DFT results

At the r²SCAN with HSE06 band edges level, an O atom occupying an As lattice site in MgSiAsP (Cc) shows a transition level ε(1+/0) measured from the VBM of 0.76 eV, a donor ionization energy (1+/0) of 1.10 eV, an acceptor ionization energy (0/1-) of 1.26 eV and a transition level ε(0/1-) measured down from the CBM of 0.60 eV. According to r²SCAN, the (110) surface of Heusler Ru2MnGa (Fm-3m) (ending in Ru2MnGa over Ru2MnGa) has a surface relaxation Δz of the outer Ru atoms (relative to the slab center, outward positive) of -0.10 Å, a surface relaxation Δz of the outer Ga atoms (relative to the slab center, outward positive) of 0.13 Å and a surface relaxation Δz of the outer Mn atoms (relative to the slab center, outward positive) of 0.03 Å. According to HSE06, a Mg atom occupying an Al lattice site in CuAlSnSe4 (I-4) has an acceptor ionization energy (0/1-) of 0.07 eV and a transition level ε(0/1-) measured down from the CBM of 1.52 eV. At the r²SCAN+rVV10 with HSE06 band edges level, La vacancy in La4Bi2S9 (Pnma) (site 4c at 0.32 0.25 0.27) (remark: further charges may be stable) shows a transition level ε(3+/1+) measured from the VBM of 0.41 eV, a transition level ε(3+/1+) measured down from the CBM of 1.29 eV, a transition level ε(1-/3-) measured from the VBM of 0.72 eV and a transition level ε(1-/3-) measured down from the CBM of 0.98 eV. According to r²SCAN+rVV10, the (001) surface of ZrSe3 (P21/m) (ending in 2 Se over Zr) has a cleavage energy of 20.9 meV/Å^2 and a mean tensile surface stress (τ_11 + τ_22)/2 of 0.0 N/m. According to r²SCAN, BaV8O21 (P-1) has a distance to the convex hull of 9 meV/atom, a cohesive energy E_c of 5.88 eV per atom and a ρ of 3.67 g/cm³. According to r²SCAN, the (101) face of D022 vanadium trialuminide (top layer Al, then Al and V) has an electron work function of 3.74 eV. According to r²SCAN+rVV10, SrOs2O8 (C2/m) has an ionization potential (IP) of the isolated layer of 5.72 eV, an electron affinity of the monolayer of 5.34 eV, a net magnetic moment of the monolayer of 2 μB per formula unit, a monolayer thickness excluding van der Waals radii of 6.87 Å, a repeat distance per layer in the bulk of 4.76 Å and a shortest interlayer contact of 2.97 Å. According to r²SCAN with HSE06 band edges, a native K interstitial in K2HfH6 (P-62m) (in equilibrium with the phases into which the crystal would decompose) has a formation energy (E_F = E_g/2) of 2.34 eV. According to r²SCAN, the (001) face of Dy2NiSn6 (Cmmm) (top layer half a plane of Dy2Sn2, then NiSn4) has an electron work function of 3.38 eV. At the r²SCAN+rVV10 level, the (001) face of orthorhombic copper germanate (top layer O, then Ge and 2 O) shows a mean tensile surface stress (τ_11 + τ_22)/2 of 0.2 N/m. At the r²SCAN with HSE06 band edges level, Al on Mg's site in Mg2ZnSe2S (Cmc21) shows an unpaired electron number in the q = +1 state of 0.00, an unpaired electron number in the q = 0 state of 1 and an unpaired electron number in the q = -1 state of 0.00. At the r²SCAN level, a N atom occupying an O lattice site next to the Mg vacancy in rock-salt magnesia (remark: N_O–v_Mg can rearrange into a lower defect) shows an E(d = 3.64 Å) − E(nearest pair) for q = -3 (lowest found) of -0.94 eV and an E(d = 4.7 Å) − E(nearest pair) for q = -3 (lowest found) of -0.98 eV. According to HSE06, a Co interstitial in monoclinic zirconium dioxide (P21/c) has an acceptor ionization energy (0/1-) of 4.94 eV and a transition level ε(0/1-) measured down from the CBM of 0.31 eV. At the r²SCAN+rVV10 with HSE06 band edges level, a Li atom occupying a Mg lattice site in ordered Mg0.5Cd0.5Te (Pmc21) shows an acceptor ionization energy (0/1-) of 0.24 eV and a transition level ε(0/1-) measured down from the CBM of 2.17 eV. At the r²SCAN with HSE06 band edges level, interstitial H in Si(CN2)2 (Pn-3m) (remark: The perfect crystal gains by a distortion that a defect or a carrier set off in another calculation, so it is probably unstable at 0 K, and these numbers are for the undistorted form) shows an unpaired electron number in the q = +1 state of 0.00, an unpaired electron number in the q = 0 state of 1 and an unpaired electron number in the q = -1 state of 0.00. According to r²SCAN with HSE06 band edges, the F vacancy in cesium tetrafluoroantimonate(III) (CsSbF4) (Pbam) (site 4g at 0.11 0.72 0) has a ZPL (h⁺ capture at q = 0) of 3.82 eV, a relaxation energy for hole capture in charge state 0 of 2.70 eV, a mean phonon energy E_ph for capture of a hole by the 0 charge state of 25 meV, a lower bound on the Huang–Rhys factor S for hole capture in charge state 0 of 109.3, a classical activation barrier to radiationless hole capture at a centre of charge 0 of 0.12 eV and a peak photon energy emitted if hole capture by the 0 charge state is radiative of 1.12 eV. At the r²SCAN+U level, the (10-1) face of SrVF6 (P-1) (top layer F, then F and F, from the bulk band edges) shows an ionization potential of 7.29 eV. According to r²SCAN, the (103) surface of LaMnIrSi2 (I-4m2) (ending in half a plane of Mn over Ir) has an electron work function of 3.50 eV. At the r²SCAN with HSE06 band edges level, a native O interstitial in gahnite (zinc aluminate) shows an unpaired electron number in the q = +1 state of 1, an unpaired electron number in the q = 0 state of 0.00, an unpaired electron number in the q = -1 state of 1 and an unpaired electron number in the q = -2 state of 0.00. At the r²SCAN level, Ca5Ga6O14 (Cmc21) shows a Ga–O nearest-neighbor distance of 1.80 Å and a Ca–O nearest-neighbor distance of 2.28 Å. At the r²SCAN level, a dilute solid solution of aluminum in Nb5Te4 (I4/m) (remark: it replaces Te) shows a dissolution enthalpy under solute-saturated conditions of 0.97 eV and a solute misfit volume of -6.0 Å³ per solute atom. At the HSE06 level, the (100) surface of Ag3SnP7 (P21/m) (ending in Ag2Sn over 3 P, from the bulk band edges) shows an electron affinity of 4.06 eV. At the r²SCAN+rVV10 level, the (10-1) face of C2H20CuLi2N6O22P6 (P-1) (top layer O (out of HNO2), then O (out of HP2O3), H (out of HO), H, O (out of HO), H, HP2O2 (out of HP2O3), HNO (out of HNO2) and O) shows a surface relaxation Δz of the outer O atoms (relative to the slab center, outward positive) of -0.06 Å. According to r²SCAN, the (10-11) face of SrAgP (P63/mmc) (top layer half a plane of Sr, then Ag) has an E_CBM − E_SS (lowest unoccupied surface state) of 0.15 eV and a mean tensile surface stress (τ_11 + τ_22)/2 of 0.0 N/m. According to r²SCAN+U, the (201) surface of Ni2FeO2(BO3) (Pbam) (ending in half a plane of Ni over 5 O, from the bulk band edges) has an ionization potential of 5.93 eV. At the r²SCAN level, the neutral Rh vacancy in TmRh3C (Pm-3m) (Rh-rich) shows an energy of formation of 1.04 eV. At the r²SCAN level, the (201) face of MnNi6Ge (P4/mmm) (top layer MnNi6Ge, then MnNi6Ge) shows an electron work function of 4.74 eV. At the HSE06 level, the (111) face of RuIn3 (P42/mnm) (top layer In, then 2 In, from the bulk band edges) shows an electron affinity of 3.83 eV. At the HSE06 level, the Ba vacancy in barium pentatitanate (BaTi5O11) (P21/c) (remark: further charges may be stable) shows a transition level ε(3+/2+) measured from the VBM of 1.07 eV, a transition level ε(3+/2+) measured down from the CBM of 3.30 eV, a transition level ε(2+/2-) measured from the VBM of 1.50 eV and a transition level ε(2+/2-) measured down from the CBM of 2.87 eV. According to r²SCAN with HSE06 band edges, a N atom occupying an O lattice site in Ti3Sn7O20 (Cmmm) (site 4h at 0.19 0 0.5, in the growth that favours it most) has a formation energy (E_F = E_g/2) of 2.76 eV. At the DD-RSH-CAM level, the Te vacancy in ScSiTe3 (P-31m) shows a transition level ε(2+/0) measured from the VBM of 0.57 eV and a transition level ε(2+/0) measured down from the CBM of 0.82 eV.